TiSn3O8 in Immm by HSE06 -> net magnetic moment 0.00 μB per atom
In2 Te4 V1 in P-3m1 by r2SCAN+rVV10 (remark: the magnetic order is undecided) -> net magnetic moment 0.43 μB per atom
YRe2SiC in Cmcm by r2SCAN+rVV10 -> net magnetic moment 0.00 μB per atom
La1 Rh2 Zn4 in P4_2/mnm by r2SCAN -> net magnetic moment 0.00 μB per atom
F1 La4 N3 in Cmmm by r2SCAN+rVV10 -> net magnetic moment 0.00 μB per atom
Sc2HfSe4 in Cmmm by r2SCAN -> net magnetic moment 0.00 μB per atom
Cu3 S4 Sb1 in Pmn2_1 by r2SCAN -> net magnetic moment 0.00 μB per atom
eta-AuSn4 in Ccce by r2SCAN+rVV10 -> net magnetic moment 0.00 μB per atom
Ca2Al2Ge3 in C2/m by r2SCAN -> net magnetic moment 0.00 μB per atom
Ga16 La15 O48 Y1 in R32 by HSE06 -> net magnetic moment 0.00 μB per atom
MgCuAg2 in I4/mmm by r2SCAN -> net magnetic moment 0.00 μB per atom
Sb4 Se1 Y5 in Immm by r2SCAN -> net magnetic moment 0.00 μB per atom